BaZnBiBr [R3̄m] / PET-OMAD-S (machine-learned potential) / stiffness matrix element C44 11.47 GPa / ν (Hill average) 0.329 / longitudinal wave velocity of the polycrystalline aggregate 2.532 km s⁻¹ / isotropic aggregate VS 1.278 km s⁻¹ / Debye temperature from elastic constants 132.9 K
Sr₂CoO₃ [Immm], on the lattice of Ca2CoO3 / r²SCAN / D(E) averaged from about 0.2 eV below to about 0.2 eV above EF 0.187 states/eV per atom / spin polarization P close to the Fermi level -99.90 % / largest atomic spin magnetic moment 0.908 Bohr magnetons
TaNiAl [Imma], on the lattice of TaAgAl / PET-OMat-S (machine-learned potential) / frequency of the lowest Γ-point optical mode (negative values denote imaginary frequencies) 32.55 cm⁻¹
PbZn₃S₂Se₂ [Pm] / LDA (remark: doubtful: it includes the strain energy of another functional's geometry) / formation energy -0.58 eV/atom